formula, system, theory, remark, initial-state part of the Si 2p shift (relative to the same atom without the defect) [eV], final-state (screening) part of the Si 2p shift (relative to the same atom without the defect) [eV]
Si3N4 on Si(001), Si atom (bonded to 1 H at 1.50 Å and 3 Si at 2.36 to 2.40 Å; bonded to the added H; 2.4 Å into the Si from the interface) at a Si vacancy with added 2 H (charge +1; spin moment 1 μB; 3.8 Å into the Si from the interface) in a stack, PBEsol ΔSCF on HSE06 geometries, atoms' shifts narrowly missed their lab check; one small model of the interface; the frozen core made Si's shifts 12% too large in test molecules, 0.17, 0.12